{"compound": "Cu3SbSe4", "space_group": "Pmn21", "method": "r²SCAN", "mean Bader atomic volume of copper [Å3]": 15.1, "mean Bader atomic volume of antimony [Å3]": 24.1, "mean Bader atomic volume of selenium [Å3]": 27.8}
{"compound": "Ca3GaP", "space_group": "Pnma", "method": "r²SCAN+rVV10", "mean Bader atomic volume of calcium [Å3]": 16.0, "mean Bader atomic volume of gallium [Å3]": 47.4, "mean Bader atomic volume of phosphorus [Å3]": 41.0}